| formula | theory | remark | reaction enthalpy at 298 K [kJ/mol] |
|---|---|---|---|
| gas-phase reaction SiI3OCH3 → SiHI3 + HCHO | rev-vdW-DF2//PBE0-D3(BJ) | not checked against measurements | 182.0 |